Calculated properties

Q: What does r²SCAN give for the (100) surface of Zr8ON2 (space group C2/m)?
A: The surface energy is 1.88 J/m2.

Task: estimate the r²SCAN result for a Ta5Os(11-2) slab (space group C2/m).
Answer: surface energy 2.82 J/m2